DFT results

r2SCAN meta-GGA run on Mg₃Si₉B₃₆C (R3m, no. 160) finished: total magnetic moment per atom = 0.0 μ_B/atom
r2SCAN meta-GGA run on Sm₄EuNi₃C (Cmcm, no. 63) (remark: 4f moments left out; the magnetic order is undecided) finished: total magnetic moment per atom = 0.9 μ_B/atom
r2SCAN meta-GGA run on ScW (P4/mmm) finished: total magnetic moment per atom = 0.0 μ_B/atom
r²SCAN+rVV10 run on LaScC₂ (P2₁/c, no. 14) finished: total magnetic moment per atom = 0.0 μ_B/atom
r²SCAN+U run on Li₅NiO₄ (Pmmn, no. 59) finished: total magnetic moment per atom = 0.0 μ_B/atom
r2SCAN meta-GGA run on Cs₅Ca₁₀Br₂Cl₂F₂₁ (Cmcm, no. 63) finished: total magnetic moment per atom = 0.0 μ_B/atom
r2SCAN meta-GGA run on LiNbFe₂P₂ (P2₁/m, no. 11) finished: total magnetic moment per atom = 0.1 μ_B/atom
r²SCAN+rVV10 run on In2AlAsP2 (Cc) finished: total magnetic moment per atom = 0.0 μ_B/atom
r²SCAN+U run on CuO (P42/m) finished: total magnetic moment per atom = 0.0 μ_B/atom
r2SCAN meta-GGA run on Ni₃Pt₄ (I4/mmm, no. 139) finished: total magnetic moment per atom = 0.5 μ_B/atom
r²SCAN+rVV10 run on OsSe₆ (P3̄m1, no. 164) finished: total magnetic moment per atom = 0.0 μ_B/atom
r2SCAN meta-GGA run on Sr₃ScInSb₄ (C2, no. 5) finished: total magnetic moment per atom = 0.0 μ_B/atom
r2SCAN meta-GGA run on CoPt₄Be₃ (I4/mmm, no. 139) finished: total magnetic moment per atom = 0.0 μ_B/atom
r2SCAN meta-GGA run on Ca₂Sc₂O₅ (P2₁/m, no. 11) finished: total magnetic moment per atom = 0.0 μ_B/atom
r²SCAN+U run on MgVO₂ (C2/m, no. 12) finished: total magnetic moment per atom = 0.0 μ_B/atom
r²SCAN+rVV10 run on PdAs2S4 (R-3m) finished: total magnetic moment per atom = 0.0 μ_B/atom